Computed values

When beryllium and hafnium co-doped zinc blende AlN, 8.33 at.% Be and 8.33 at.% Hf on the cation sublattice (fully relaxed, single Al40Be4Hf4N48 SQS) is calculated with r2SCAN+rVV10, the mean Bader charge of Al is 2.49 e, the mean Bader charge of Hf is 2.29 e, the mean Bader charge of Be is 1.73 e and the mean Bader charge of N is -2.41 e.
When the etch reaction InF3(s) + PEt3(g) → InF3(PEt3)(g) of bulk crystalline InF3 [R-3c] is calculated with RPBE//r2SCAN+rVV10 (remark: only r2SCAN+rVV10 has a lab check's verdict), the overall reaction energy per atom removed is 0.55 eV.
We ran r2SCAN on Bi on Si's site in TaSi2 [P6222] (rich limits set by the pure elements or spontaneous vacancies, ignoring other compounds) (remark: not checked against measurements) and found that its solution energy (Ta-rich, Bi from bulk Bi) is 2.86 eV and its solution energy (Si-rich, Bi from bulk Bi) is 3.55 eV.
We ran r2SCAN on CuPd [Pm-3m] (sheared along [1-11] on (110), cell otherwise free to relax) and found that its strain energy (at 1.4% shear strain) is 0.2 meV/atom and its strain energy (at 3.5% shear strain) is 1.3 meV/atom.